First-principles data

Crystal	Symmetry	Case	Method	Remark	Result
an N vacancy with added F near the interface of Al2O3 on GaN(0001)	-	0.9 Å into the GaN from interface 2, the N face, (000-1), of GaN against Al2O3	DFT-r2SCAN	one site in one model; the same calculation in HSE06 missed its lab check	thermodynamic charge-state transition energy (+2/0) from the valence band top of GaN 2.12 eV
otherwise hydrogen-saturated 2×1 germanium (001) surface	-	band of the wag of H bonded to B and Ge (mixed with the rock of BH2 bonded to two Ge; twist of BH2 bonded to two Ge; one mode per cell) at the reacting site after the step B2H6(g) → BH3* + BH3(g) (at the two atoms of one dimer (bare Ge and bare Ge)), in-plane cell area of 2.6 nm²	r2SCAN+rVV10	the product may have lower forms	vibrational frequency in the harmonic approximation 400 cm^-1; harmonic wavenumber after deuteration (H → D) 296 cm^-1
interstitial H near the GeO2/Ge(110) interface	-	4.8 Å into the amorphous GeO2 from interface 2, bonded to 1 O at charge +1, bonded to 1 O at charge -1, Fermi level at the VBM of Ge, against H2 molecules	DFT-HSE06	one site in one model; its depth differs with its charge; not checked against measurements	defect formation energy in charge state +1 -0.11 eV
interstitial H atom near the interface of Al2O3 with In0.5Ga0.5As(110)	-	8.0 Å into the In0.5Ga0.5As from interface 2, the lower (110) face of In0.5Ga0.5As against Al2O3, bonded to 1 As at charge +1, bonded to 1 Ga at charge -1	TASK	one site in one model; one charge is only metastable; its depth differs with its charge; the same calculation in HSE06 missed its lab check	thermodynamic charge-state transition energy (+1/0) from the valence band top of In0.5Ga0.5As 1.17 eV; thermodynamic charge-state transition energy (0/-1) from the valence band top of In0.5Ga0.5As -0.02 eV
4H-carborundum	P63mc, No. 186	interstitial Si (Si(i)), 4H polytype, charge +1, spin 1/2, about C1 symmetry, nucleus: Si with 4 C at 1.87 to 1.89 Å, 2.93 Å from the atom with the most spin	r2SCAN on HSE06 geometries	this charge is never the stable one; probably depends on the cell's size; sensitive to the k-mesh	Voronoi atomic spin population ρ 0.027 electrons
CF3C(O)CO* → CC(CF3)O* + O* on Ir(100)	-	-	optB88-vdW//rev-vdW-DF2	the same calculation in rev-vdW-DF2 missed its lab check	intrinsic activation energy of the surface step, from the adsorbed reactant 0.95 eV
amorphous oxide of Ga and Zn in the atomic ratio 5:1	-	O atom (bonded to 3 Ga at 1.79 to 1.99 Å), quenched structure 7, no defects	DFT-r2SCAN	such values missed their lab check; a learned potential made the glass	¹⁷O quadrupolar coupling constant C_Q 5.10 MHz; EFG tensor asymmetry 0.60
hydroxylated m-HfO2(-111) with terminal and bridging OH coverages of 2.3 and 2.3 nm⁻²	-	C atom (in C7H11NZr; bonded to 3 H and N; one of 2 alike) of the adsorbed product of the step O-H* + O-Zr(C5H5)(NMe2)2* → (O)2Zr(C5H5)(NMe2)* + HNMe2 (earlier: ZrCp(NMe2)3 binds at O-H and loses NMe2 as HNMe2), surface coverage 0.76 nm⁻²	r2SCAN on r2SCAN+rVV10 geometries	the product may have lower forms	Bader effective charge of carbon in the ground state 0.30 e; Q_Bader of C (final state, incl. core-hole charge) -0.79 e; adsorbate Bader electron gain in the core-hole state (overstates charge transfer) 0.16; range of initial-state C 1s core-level shifts among like atoms (max − min) 0.24 eV
Cu	Fm-3m	randomly placed Hf atoms on Cu sites, 2.9 per 100 lattice sites	DFT-PBEsol	-	crystallographic density Dx 9.58 g cm⁻³; ΔV/V0 vs. the defect-free crystal with equal site count (uncertainty ≥ 0.5 percentage points) 2.9 %
2H-tungsten(IV) selenide	-	defect pair of a Cl atom occupying a Se lattice site and a Cl atom occupying a Se lattice site (ClSe–ClSe), 2H polytype, at the measured lattice, charge 0, D3h symmetry, atom: one of the defect's two Cl, with 3 W as neighbours	DFT-PBEsol	the structure may be metastable in r2SCAN	highest single-atom vibrational wavenumber with all other atoms frozen 242 cm^-1
a-InGaZnO (In:Ga:Zn = 1:1:2)	-	H atom (neighbours Zn at 1.67 Å (which has 3 O), In at 2.04 Å (5 O), In at 2.40 Å (5 O); nearest O at 2.69 and 2.75 Å) at an O vacancy holding one H (charge +1; as H on metal; the missing O was bonded to 2 In and 2 Zn; nearest metals Zn at 1.7 Å, In at 2.2 Å, In at 2.5 Å, Zn at 2.7 Å and Ga at 3.2 Å)	HSE06 on r2SCAN geometries	such values missed their lab check, which had only other elements; a learned potential made the glass	NQCC C_Q for ²H 0.045 MHz; EFG tensor asymmetry 0.23
α-cristobalite SiO2(101) with 4.9 single silanols per nm²	-	etch step (*CH2)SiF(CH3)2 + HF(g) + NH3(g) → *CH3 + NH3(g) + SiF2(CH3)2(g) (HF breaking the last Si-C back bond, with NH3 as the proton's relay), 1.63 nm² cell	HSE06-D3(BJ)//r2SCAN+rVV10 with a CCSD(T) cluster correction	not checked against measurements	relative energy of the separated products (separated reactants = 0) -1.10 eV; ΔE_rxn from isolated reactants to adsorbed products (before desorption) -2.18 eV; combined desorption energy of the two volatile products 1.08 eV
amorphous oxide of Ga and Zn in the atomic ratio 1:5	-	O atom (bonded to 4 Zn; 3.52 Å from the defect) at interstitial H (charge +1; as a hydroxyl; nearest metals Zn at 2.4 Å, Zn at 2.5 Å, Zn at 2.6 Å, Zn at 2.8 Å and Zn at 2.8 Å)	HSE06 on r2SCAN geometries	such values missed their lab check; a learned potential made the glass	¹⁷O quadrupolar coupling constant C_Q -0.61 MHz
AlN(10-10) with every top-layer Al capped by one NH2 group and every top-layer N capped by one H	-	recoil ejection of Al(NH2) from the surface, 0.93 nm² cell, 0 K, initial velocity along the outward normal given to the whole Al(NH2) unit, which is anchored by 3 Al-N bonds and whose Al sits 2.49 Å below the top atom	r2SCAN+rVV10 on r2SCAN geometries	not checked against measurements	rigid separation energy of neutral Al(NH2) from the surface (no atoms relaxed) 9.95 eV
elementary step RhCl(CO)2* + O* → RhCl(CO)* + CO2* on Rh(100)	-	-	RPBE//rev-vdW-DF2	the saddle is only one stage's, and another may be higher; a lower path, on which other bonds change too, may exist; DFT didn't follow the whole path	reaction barrier referenced to the separately adsorbed reactants 1.30 eV
Sn_Ga-H complex near the a-HfO2/a-InGaZnO4 interface	-	depth in a-InGaZnO4 = 1.2 Å, relative to interface 1	TASK	one site in one model; one charge is only metastable; includes a wider rearrangement of the stack; an unsure charge correction; the same calculation in HSE06 missed its lab check	Et − Ev (+2/+1), a-InGaZnO4 3.57 eV
substitutional F at the O site in a-InGaZnO with In:Ga:Zn = 10:1:1	-	O site, d(In–O) = 2.01, 2.12, 2.14 Å in the defect-free cell	DFT-HSE06	a learned potential made the glass; not checked against measurements; one site in one model	Fermi level, counted upwards from the conduction band minimum, at which the ion takes two electrons and parts into a neutral O vacancy and a distant ion (charge +1) 0.59 eV
Sn(NMe2)4 adsorbed on Si(100)-(2×1), with one F on each dimer atom	-	associative (non-dissociative) adsorption at 0.85 nm⁻²	ωB97M-V//r2SCAN+rVV10	not checked against measurements; at best metastable, as a reacted form is lower in r2SCAN+rVV10	ΔE_ads (negative means binding) -1.20 eV
pristine Ta-terminated θ-TaN (0001) surface	-	ordered monolayer of the thiol C12H26S (R-SH → RS* + ½ H2, R = dodecyl), molecular coverage 3.84 nm⁻², 2 per periodic cell	rev-vdW-DF2	not checked against measurements	surface work function prior to functionalisation 5.29 eV
BiSbTe3	P2/m, No. 10	Ca atom occupying a Bi lattice site (CaBi), chemically ordered alloy, elemental reservoirs (Δμi = 0 for all species)	r2SCAN+rVV10 with HSE06 band edges	an unsure finite-size correction; not checked against measurements	defect formation energy at mid-gap -2.96 eV; q minimizing the formation energy E_f(q) at EF = Eg/2 above the VBM -1 e
YAG (yttrium aluminium garnet)	-	P atom occupying an Y lattice site (PY), Δμi = 0 for all elements, relative to the elemental phases	DFT-HSE06	a hybrid suits this metal reservoir poorly; not checked against measurements	formation energy in the -2 charge state with the Fermi level at the valence band maximum 18.37 eV
BSG (Si30B8O72, B:Si = 4:15)	-	one H2O molecule	r2SCAN on r2SCAN+rVV10 geometries	not checked against measurements; the glass is a bond-switching model; in some cells what the saddle joins is unconfirmed, or the barrier is only a lower bound for its path, or a lower path may be missing	median percolation barrier for permeation through 5 glass cells, each measured from the free gas 0.32 eV; median diffusion barrier over 5 cells (highest point on the lowest-barrier path through the glass, relative to the lowest-energy site) 0.95 eV
gaseous GaCl2(hfac)	-	name: dichloro(hexafluoroacetylacetonato)gallium	PBE0-D3(BJ)//ωB97X-D3(BJ)	not checked against measurements	ionization energy without geometry relaxation 10.58 eV; adiabatic IE 10.10 eV; vertical electron affinity EA_v 2.22 eV; adiabatic electron affinity 2.80 eV; vertical electron detachment energy of the anion 3.34 eV
bare monoclinic ZrO2(001)	-	surface O atom (bonded to H and 2 Zr; donating an H bond to O; 0.1 Å above the adsorbate-free surface's top heavy atom) beside reacted acetylacetone (enol) (split into C5H7O2 (on Zr) and H (on O)), coverage 0.93 per nm²	PBEsol ΔSCF on r2SCAN+rVV10 geometries	its lab check passed, but had no case like this; the surface is metastable, as it has a lower form; other products may be lower	EB(O 1s) (adsorbate-free surface E_vac = 0, calibrated to one experimental line) 537.03 eV; oxygen 1s core-electron binding energy shift (ΔCEBE) from the same level in the substrate 1.21 eV